* AgF6Na2Tl (space group R3): HSE atomic volume 15.3 A^3/atom
* Ag4BrF2 (space group P4/mmm): r²SCAN+rVV10 atomic volume 17.6 A^3/atom